| crystal | symmetry | functional | result |
|---|---|---|---|
| Sr<sub>2</sub>C<sub>3</sub> | Fdd2, orthorhombic | r²SCAN | c-axis hole mass m<sub>h</sub>,c 0.58 m_e; hole effective mass along the a axis 1.8 m_e; effective hole mass parallel to b 2.1 m_e |
| Ba<sub>4</sub>CoNbO<sub>8</sub> | Cmmm, orthorhombic | r²SCAN+U | hole effective mass along the a axis 3.1 m_e; c-axis hole mass m<sub>h</sub>,c 4.4 m_e; effective hole mass parallel to b 6.5 m_e |
| thenardite (Na<sub>2</sub>SO<sub>4</sub>) | Fddd, orthorhombic | r²SCAN | c-axis hole mass m<sub>h</sub>,c 3.6 m_e; effective hole mass parallel to b 7.7 m_e; hole effective mass along the a axis 21 m_e |
| K3LaSm2S6 | C2/m | r²SCAN+rVV10 | hole effective mass along the a axis 0.81 m_e; effective hole mass parallel to b 0.81 m_e; hole effective mass m<sub>h</sub>* normal to the (001) plane 3.6 m_e |
| CuFe3(PO4)4 | Pm | r²SCAN+U | effective hole mass parallel to b 2.5 m_e; hole effective mass along the a axis 9.7 m_e |
| Hf<sub>2</sub>TiPt<sub>4</sub>Sb<sub>4</sub> | I-42m, tetragonal | r²SCAN | effective mass of holes in the a–b plane 0.30 m_e |
| GaTeBr | Cmc2<sub>1</sub>, orthorhombic | r²SCAN+rVV10 | hole effective mass along the a axis 0.42 m_e; c-axis hole mass m<sub>h</sub>,c 0.89 m_e; effective hole mass parallel to b 2.8 m_e |
| NiAuF6 | C2/c | r²SCAN+U | effective mass of holes in a direction inclined at 4° to [10−1] 3.6 m_e; effective hole mass parallel to b 13 m_e |
| KNa<sub>2</sub>ZrF<sub>8</sub> | P2/m, monoclinic | r²SCAN | hole effective mass along the a axis 11 m_e |
| Ag<sub>7</sub>NbS<sub>6</sub> | P1, triclinic | r²SCAN | effective mass of holes in a direction inclined at 11° to [101] 1.1 m_e; effective mass of holes in a direction inclined at 26° to [110] 2.1 m_e; effective mass of holes in a direction inclined at 24° to [111] 2.9 m_e |
| K<sub>3</sub>Ba<sub>2</sub>PuO<sub>6</sub> | C2/m, monoclinic | r²SCAN | effective hole mass parallel to b 4.6 m_e; hole effective mass at 2° from the normal to the bc plane 10 m_e; hole eff. mass (2° from c) 41 m_e |
| KDyW<sub>2</sub>O<sub>8</sub> | C2/c, monoclinic | r²SCAN | hole eff. mass (17° from c) 3.3 m_e; hole effective mass at 17° from the normal to the bc plane 4.7 m_e; effective hole mass parallel to b 30 m_e |
| K2ZnSe2 | Ibam | r²SCAN+rVV10 | hole effective mass along the a axis 2.2 m_e; effective hole mass parallel to b 2.6 m_e; c-axis hole mass m<sub>h</sub>,c 4.6 m_e |
| Eu<sub>3</sub>FeO<sub>6</sub> | Cmc2<sub>1</sub>, orthorhombic | r²SCAN+U | hole effective mass along the a axis 1.7 m_e; effective hole mass parallel to b 6.0 m_e; c-axis hole mass m<sub>h</sub>,c 7.9 m_e |
| Li<sub>3</sub>CrPu<sub>2</sub>S<sub>6</sub> | C2/m, monoclinic | r²SCAN | hole effective mass along the a axis 1.7 m_e; effective hole mass parallel to b 6.9 m_e |
| LiInThBr<sub>6</sub> | P-31c, trigonal | r²SCAN+rVV10 | effective mass of holes in the a–b plane 0.94 m_e; c-axis hole mass m<sub>h</sub>,c 0.60 m_e |
| CaFe<sub>2</sub>(SeO<sub>3</sub>)<sub>4</sub> | P1, triclinic | r²SCAN+U | effective mass of holes in a direction inclined at 8° to [011] 2.8 m_e; effective mass of holes in a direction inclined at 17° to [11−1] 4.3 m_e; effective mass of holes in a direction inclined at 24° to [1−11] 15 m_e |
| K<sub>3</sub>Mg<sub>2</sub>SbO<sub>6</sub> | C2/m, monoclinic | r²SCAN | effective mass of holes in a direction inclined at 7° to [101] 2.2 m_e; effective hole mass parallel to b 4.3 m_e; effective mass of holes in a direction inclined at 2° to [10−1] 8.2 m_e |
| PtSnO<sub>4</sub> | Cmmm, orthorhombic | r²SCAN | c-axis hole mass m<sub>h</sub>,c 1.4 m_e; hole effective mass along the a axis 1.6 m_e; effective hole mass parallel to b 1.8 m_e |
| TlCaTeBr | R3m, rhombohedral | r²SCAN+rVV10 | effective mass of holes in the a–b plane 1.1 m_e; c-axis hole mass m<sub>h</sub>,c 0.41 m_e |
| YIn4Br7 | C2/m | r²SCAN+rVV10 | effective hole mass parallel to b 0.64 m_e; hole eff. mass (19° from ab-plane normal) 1.8 m_e; effective hole mass along a direction 19° from the a axis 3.0 m_e |
| C18H10Cl2N2O4 | P21/c | r²SCAN+rVV10 | effective hole mass parallel to b 1.7 m_e; hole eff. mass (7° from ab-plane normal) 35 m_e |
| Zn2PtO4 | P4322 | r²SCAN | effective mass of holes in the a–b plane 4.3 m_e; c-axis hole mass m<sub>h</sub>,c 10 m_e |
| Fe<sub>2</sub>GaCl<sub>8</sub> | Cm, monoclinic | r²SCAN+U+rVV10 | hole eff. mass (5° from ab-plane normal) 4.0 m_e; effective hole mass parallel to b 13 m_e; effective hole mass along a direction 5° from the a axis 46 m_e |
| Cs<sub>3</sub>MgMn<sub>2</sub>Cl<sub>9</sub> | R3m, rhombohedral | r²SCAN+U+rVV10 | effective mass of holes in the a–b plane 4.0 m_e |
| Li3Ce2US6 | No. 12 | r²SCAN | effective hole mass parallel to b 4.7 m_e; hole effective mass along the a axis 5.0 m_e |
| Ba4LaRu3O12 | C2/m | r²SCAN | effective hole mass parallel to b 4.3 m_e |
| SrY2Si3O10 | P-1 | r²SCAN | effective mass of holes at 3° to the b-axis 3.2 m_e; hole eff. mass (26° from ab-plane normal) 23 m_e; effective hole mass along a direction 26° from the a axis 30 m_e |
| Ag<sub>2</sub>SeO<sub>4</sub> | I-42m, tetragonal | r²SCAN | effective mass of holes in the a–b plane 0.78 m_e; c-axis hole mass m<sub>h</sub>,c 3.7 m_e |
| Ge<sub>2</sub>N<sub>3</sub>H | Cmc2<sub>1</sub>, orthorhombic | r²SCAN | c-axis hole mass m<sub>h</sub>,c 1.7 m_e; effective hole mass parallel to b 1.9 m_e; hole effective mass along the a axis 1.9 m_e |
| FrK<sub>2</sub>TaPo<sub>4</sub> | I-42m, tetragonal | r²SCAN+rVV10 | effective mass of holes in the a–b plane 0.75 m_e; c-axis hole mass m<sub>h</sub>,c 0.63 m_e |
| post-aragonite SrCO<sub>3</sub> | - | r²SCAN | c-axis hole mass m<sub>h</sub>,c 1.1 m_e; effective hole mass parallel to b 1.4 m_e; hole effective mass along the a axis 14 m_e |